DFT results

compound; symmetry; case; method; remark; shortest interatomic distance from Si in the bulk crystal (charge state +1) [Å]; Löwdin charge of Si in the bulk, charge state +1 [e]
gallium monophosphide; F-43m, No. 216; Si on Ga's site at the Ga core of the Lomer edge dislocation, Burgers vector 1/2⟨110⟩, line along ⟨110⟩, glide plane (001), core structure: 5/7 ring, one defect per 15.4 Å of line; r²SCAN; the crystal between the cell's cores is strongly sheared; 2.29; 0.47